First-principles data

## free-standing (101) slab of polar orthorhombic (Pca21) HfO₂ with 8 cation layers, polarization along c, fluorine substituted for oxygen 2:1 on both surfaces, 2 O replaced per surface per 36 Å² cell
r²SCAN+rVV10 results
remark: not checked against measurements; it may have no barrier to the lower form; only metastable
cation interlayer relaxation Δd_1,2 vs. bulk (counted from the P+ surface): 0.8 %
cation interlayer relaxation Δd_2,3 vs. bulk (counted from the P+ surface): -0.1 %
cation interlayer relaxation Δd_3,4 vs. bulk (counted from the P+ surface): 0.1 %
cation interlayer relaxation Δd_4,5 vs. bulk (counted from the P+ surface): 3.1 %
cation interlayer relaxation Δd_5,6 vs. bulk (counted from the P+ surface): -0.3 %
cation interlayer relaxation Δd_6,7 vs. bulk (counted from the P+ surface): 4.3 %

## HNMe2 adsorbed on bare GaAs(110), intact molecule, surface coverage 0.74 nm^-2
r²SCAN+rVV10 results
closest bonding distance of adsorbate N to surface Ga: 2.13 Å
largest change in C-N bond length on adsorption: 0.023 Å
largest change in C-H bond length on adsorption: -0.011 Å
largest change in N-H bond length on adsorption: 0.011 Å

## free pair of neutral krypton and strontium atoms, lowest-lying state found, measured from the free-atom dissociation limit
scalar-relativistic MP2 results
remark: not checked against measurements
E_int at R = 0.3 Å: 8704.7 eV
E_int at R = 0.35 Å: 5875.0 eV
E_int at R = 0.4 Å: 4071.1 eV
E_int at R = 0.45 Å: 2944.3 eV
E_int at R = 0.5 Å: 2197.9 eV
E_int at R = 0.6 Å: 1180.2 eV

## SiO₂ glass, one Ar atom, most favorable site in one cell, center to nearest glass atom 3.28 Å before insertion, shortest contact after insertion 3.30 Å for Ar–O
r²SCAN on r²SCAN+rVV10 geometries results
remark: not checked against measurements; a learned potential made the glass
incorporation energy E_inc (free-gas reference, negative means bound): -0.09 eV

## t-ZrO₂ (space group P42/nmc) co-doped with 6.25% Gd and 3.12% Si on cation sites plus 1.56% compensating V_O per O site, relaxed lattice parameters and positions (zero stress), one Zr₂₉Gd₂SiO₆₃ SQS, no configurational averaging
DFT-r2SCAN results
remark: the same calculation in r2SCAN+rVV10 missed its lab check
relative energy with respect to the ferroelectric Pca2_1 phase: -28.6 meV per formula unit

## anatase TiO2 with 3 Hf for Ti in 8 formula units, one quasi-random cell, stress-free
DFT-PBEsol results
remark: the same calculation in r2SCAN+rVV10 missed its lab check; these methods wrongly put other TiO2 phases below rutile
energy with the rutile phase taken as zero: -62.3 meV per formula unit

## o-Hf₀.₅Zr₀.₅O₂ (Pca2₁, polar), (101) epitaxial film, 0% biaxial strain, alloy modeled by one Hf₁₆Zr₁₆O₆₄ SQS
DFT-PBEsol results
remark: not checked against measurements
mean static dielectric constant at fixed strain: 24.2
εzz^S (static, z along the film normal): 23.0
mean optical dielectric constant: 5.33
static dielectric tensor component ε11 at fixed strain, with 1 along the long axis a: 21.2
constant-strain static dielectric constant, b-axis component: 26.8
static dielectric constant along the polar c axis at fixed strain: 24.6

## the gas-phase dissociative electron attachment e⁻ + Ir(C5Me5)(CO) → Ir(C5Me5)⁻ + CO
r²SCAN-D4//ωB97X-D3(BJ) results
remark: not checked against measurements; a ground state's spin is unsure
thermochemical reaction threshold ΔE(0 K): 2.34 eV

## InGaZnO₄ in the amorphous phase, O atom (bonded to 1 In, 1 Ga and 2 Zn; 3.55 Å from the defect) at interstitial H (charge -1; as a hydroxyl; nearest metals Ga at 2.5 Å, Ga at 2.5 Å, Ga at 2.8 Å, Ga at 2.9 Å and In at 3.0 Å)
HSE06 on r²SCAN geometries results
remark: such values missed their lab check; a learned potential made the glass; metals trap two of the electrons, and in HSE06 such forms are almost never as stable as charge +1; includes a lasting rearrangement of the glass
¹⁷O quadrupolar coupling constant C_Q: -2.76 MHz

## gaseous SeOF4, name: tetrafluorooxoselenium
ωB97X-D3(BJ) results
Hirshfeld atomic charge of Se: 0.78 e
Hirshfeld atomic charge of O: -0.29 e
least positive fluorine partial atomic charge (Hirshfeld): -0.15 e
max. Hirshfeld charge on one F atom: -0.10 e

## otherwise H-terminated Si(001)-(2×1), reaction Si4H10(g) → Si2H5* + Si2H5* (dissociative adsorption) at the two atoms of one dimer (bare Si and bare Si), 2.36 nm² simulation cell
HSE06-D3(BJ)//r²SCAN+rVV10 with a ωB97M-V cluster correction results
remark: not checked against measurements
energy of adsorption before reaction, with negative values for bound states: -0.95 eV
product energy referenced to the separated reactants: -3.04 eV

## the gas-phase dissociative electron attachment e⁻ + SeHPh → SePh + H⁻
r²SCAN-D4//ωB97X-D3(BJ) results
remark: not checked against measurements
thermochemical reaction threshold ΔE(0 K): 2.31 eV

## amorphous In-Ga-Zn-O (In:Ga:Zn = 2:1:1), O atom (bonded to 3 In; 3.13 Å from the defect) at an O vacancy (charge +2; the missing O was bonded to 3 In and 1 Zn; nearest metals Zn at 2.1 Å, In at 2.2 Å, In at 2.8 Å, In at 2.9 Å and Ga at 3.1 Å)
LAK on r²SCAN geometries results
remark: such values missed their lab check; a learned potential made the glass; includes a lasting rearrangement of the glass
¹⁷O quadrupolar coupling constant C_Q: 3.79 MHz

## hydroxylated wurtzite ZnO(0001) with a bridging OH density of 5.6 × 10¹⁴ cm⁻², O atom (in C5H7O2; bonded to C, and to Zn of the surface; one of 2 alike) of reacted acetylacetone (enol) (split into C5H7O2 (on Zn) and H (on O)), θ = 0.92 nm⁻²
r²SCAN ΔSCF on r²SCAN+rVV10 geometries results
remark: the slab has an unscreened polarization field; other products may be lower
core-hole screening contribution to the O 1s BE shift relative to the substrate signal: 0.87 eV

## β-Si3N4 in P63/m, Si on N's site next to interstitial O, charge 0, spin 1/2, on the N site with 3 Si at a mean 1.74 Å, about C1 symmetry, nucleus: N with 3 Si at 1.69 to 1.75 Å, 2.9 Å from the atom with the most spin
r²SCAN on HSE06 geometries results
remark: this charge is never the stable one; in a test radical the isotropic part was over 25% off the all-electron value
¹⁴N isotropic hyperfine coupling constant: 11.3 MHz
dipolar hyperfine coupling T of ¹⁴N (A∥ = A_iso + 2T): 2.32 MHz

## WC (tungsten monocarbide) in P6̄m2, isolated 4.12 nm thick (0001) slab, 29 atomic layers thick, W-terminated top and bottom, current in the [112̄0] direction at 300 K, site-projected within atomic spheres
DFT-r2SCAN results
relative contribution of atomic layer 1 from the top (tungsten) to the ballistic conductance: 12.4 %
relative contribution of atomic layer 2 from the top (carbon) to the ballistic conductance: 1.4 %
relative contribution of atomic layer 3 from the top (tungsten) to the ballistic conductance: 5.1 %
relative contribution of atomic layer 4 from the top (carbon) to the ballistic conductance: 0.7 %
relative contribution of atomic layer 5 from the top (tungsten) to the ballistic conductance: 4.4 %
relative contribution of atomic layer 6 from the top (carbon) to the ballistic conductance: 0.7 %

## clean Ru(0001), tetrakis(dimethylamido)hafnium adsorbed on a full inhibitor layer of acetylacetone (enol) (bound by Hacac → C5H7O2* + ½ H2; 2.5 per nm²), less one molecule per cell,, 1.57 nm² periodic slab model
optB88-vdW//r²SCAN+rVV10 results
remark: not checked against measurements
molecular ΔE_ads (negative for binding): -1.10 eV

## the gas-phase dissociative ionization e⁻ + GeFCl → GeF⁺ + Cl + 2 e⁻
CCSD(T)//ωB97X-D3(BJ) results
remark: not checked against measurements
thermochemical reaction threshold ΔE(0 K): 11.68 eV

## non-defect O atom near the interface of a-InGaZnO₄ with an a-SiO₂ overlayer, 3.0 Å into the amorphous SiO2 from interface 2, total charge +1, reaction: O-H → H on another O, sought towards the channel's middle
HISS results
remark: one path at one site in one model; not checked against measurements
forward reaction barrier: 0.19 eV
barrier height for the reverse reaction: 0.39 eV
energy of reaction (final minus initial state): -0.20 eV

## gaseous Mo(NH2)3, name: triamidomolybdenum
binary-encounter-Bethe (BEB) theory on Hartree-Fock orbitals with an ωB97M-V threshold results
remark: not checked against measurements; Hartree-Fock's electronic state may differ from DFT's
σ_ion (total, electron impact, 70 eV): 12.9 Å²
σ_ion (total, electron impact, 100 eV): 12.7 Å²
σ_ion (total, electron impact, 200 eV): 10.3 Å²
σ_ion (total, electron impact, 500 eV): 6.11 Å²
σ_ion (total, electron impact, 1000 eV): 3.72 Å²

## TiO₂ anatase, (100) film at +1% biaxial strain, space group Imma, the ideal anatase cell's axes
DFT (LDA) results
remark: not checked against measurements
cell length a: 3.711 Å
length of lattice vector b: 3.780 Å
length of lattice vector c: 9.556 Å
formula-unit volume: 33.51 Å^3

## Cu in Fm-3m, solute Ru on the (111) surface, unreconstructed, with the B step (close-packed, with a triangular microfacet), on the vicinal (332) surface with terraces 11.7 Å wide, one Ru per 7.6 Å of step, relative to Ru in place of a top-layer Cu atom in the terrace's middle
DFT-PBEsol results
remark: not checked against measurements
site energy for substitution of a step-edge Cu atom: 0.52 eV
relative energy of the solute on a first-layer Cu lattice site at the base of the step: -0.31 eV
site energy of the solute adsorbed at the step, with a bulk reservoir for the extra copper atom: 1.30 eV
E_site (solute adatom on the terrace, μ_Cu = E_bulk per atom): 2.47 eV

## NiSi (nickel monosilicide) in Pnma, freestanding [010]-oriented nanowire, 1.65 nm in diameter,, 60-atom Ni₃₀Si₃₀ repeat unit, axial transport at 300 K, atomic-sphere projection
DFT-r2SCAN results
remark: partly reconstructed from the ideal cut
fraction of the ballistic conductance carried by undercoordinated atoms: 57.0 %

## Sc-terminated ScSi(010) surface with one Sc atom at 4.8 Å depth replaced by B, axes c < a < b, B relaxes off the site
rev-vdW-DF2 results
remark: run without spin, though it may be magnetic
height of B relative to the top atomic plane of the clean surface: -4.19 Å
off-center displacement of B: 1.64 Å
distance between B and the closest Si atom: 2.17 Å
distance between B and the closest Sc atom: 2.41 Å
Bader effective charge of B: -1.20 e
max. host atom displacement: 0.43 Å

## gaseous Pt(CO)3(PH3), name: tricarbonyl(phosphine)platinum
PBE0-D3(BJ)//ωB97X-D3(BJ) results
remark: not checked against measurements
vertical IP: 8.47 eV
adiabatic ionisation potential (AIP): 7.72 eV
AEA to a weakly bound anionic complex of fragments: 0.90 eV
anion VDE (anion is a weakly bound complex of fragments): 1.58 eV

## gaseous ZrCp(OH)2, name: (cyclopentadienyl)dihydroxozirconium
ωB97M-V//ωB97X-D3(BJ) results
remark: not checked against measurements
vertical IP: 5.97 eV
adiabatic ionisation potential (AIP): 5.91 eV

## surface reaction CHNH₂_ads → NH₂_ads + CH_ads over Ni(111)
harmonic transition-state theory on rev-vdW-DF2 results
remark: this method missed its lab check on barriers
log10 of the forward rate constant in s⁻¹ at 200 °C: 5.4
log10 of the forward rate constant in s⁻¹ at 300 °C: 6.9
log10 of the forward rate constant in s⁻¹ at 400 °C: 7.9
log10 of the reverse rate constant in s⁻¹ at 300 °C, per site at unit coverages: 2.2

## Ga impurity at the Σ5 (210)[001] symmetric tilt grain boundary in face-centered cubic Ag, area per solute atom of 0.75 nm²
DFT-PBEsol results
remark: only its sign in r2SCAN was checked against measurements
Rice-Wang embrittlement energy per solute atom, signed negative for embrittlers and positive for cohesion enhancers, solute at its lowest-energy site on either fracture surface: 0.09 eV

## OH-covered Cu₂O(100) (5.6 bridging OH per nm²), a model for native Cu oxide, reaction [C4H9O3P]H* + MoCl5 → [C4H9O3P]MoCl4* + HCl at a full inhibitor layer of butylphosphonic acid (bound by BuPO3H2 + OH* → PC4H10O3* + H2O; 5.6 per nm²), less one molecule per cell,, in-plane cell area 1.43 nm², pressure of the gas 10 Pa
transition-state theory on optB88-vdW//r²SCAN+rVV10 results
remark: not checked against measurements; from a constrained structure, not a true saddle; its electronic state is in doubt; the adsorbed precursor is ionized, so this holds only at about one per cell; the reference layer relaxed to a lower form; the true top may be higher; with estimated vibrations
log10 of the net rate per site in s⁻¹ at 250 °C, ignoring competing reactions: -9.9
log10 of the net rate per site in s⁻¹ at 400 °C, ignoring competing reactions: -7.9
log10 of the net rate per site in s⁻¹ at 550 °C, ignoring competing reactions: -6.6

## perovskite BaZrO3, (001) film at +2% biaxial strain, space group Fmmm
DFT-PBEsol results
remark: not checked against measurements; its symmetry isn't settled
lowest optical phonon frequency at q = 0 (20-atom cell, no non-analytic correction): 13 cm-1
maximum optical phonon frequency at Γ (20-atom cell, LO–TO splitting neglected): 764 cm-1

## gallium dangling bond back-bonded to three nitrogen atoms near the interface of SiO₂ on polar GaN faces, 0.7 Å into the GaN from interface 1, the Ga face, (0001), of GaN against SiO2, total charge 0, reaction: among the atoms of Ga• + HCl, a step that breaks O-H and forms Ga-Cl
HISS results
remark: one path at one site in one model; an end point may not be fully relaxed; the end is hardly a minimum; the products have a lower arrangement; not checked against measurements
energy of reaction (final minus initial state): 1.06 eV

## gas-phase dissociative ionization e⁻ + AlH2(OiPr) → AlH(OiPr) + H⁺ + 2 e⁻
B2GP-PLYP-D3(BJ)//ωB97X-D3(BJ) results
remark: not checked against measurements
thermochemical reaction threshold ΔE(0 K): 17.08 eV